According to r²SCAN+rVV10, the reaction Si3H8(g) → Si2H5* + SiH3* (dissociative adsorption) at the two atoms of one dimer (bare Ge and bare Ge) on otherwise H-covered Ge(001)-2×1 (2.56 nm² cell) has a TS bond distance Si-Ge, shorter of the two bonds formed in the reaction of 2.81 Å, a TS bond distance Si-Ge, longer of the two bonds formed in the reaction of 3.38 Å, a d(Si–Si) at the TS (bond cleaved) of 2.50 Å and a lower bound on ν_imag at the transition state of 95 cm⁻¹.
According to r²SCAN+rVV10, the reaction SiH4(g) → SiH3* + H* (dissociative adsorption; SiH3 goes to the Ge atom and H to the Si atom) at two bonded surface atoms (bare Si and bare Ge) on Si(110) with H termination away from the reaction site (surface supercell of 1.25 nm²) has a R(Si-Ge) in the transition-state geometry, new bond of 2.86 Å, a R(H-Si) in the transition-state geometry, new bond of 1.58 Å, a R(Si-H) in the transition-state geometry, bond broken of 1.80 Å and a lower bound on ν_imag at the transition state of 215 cm⁻¹.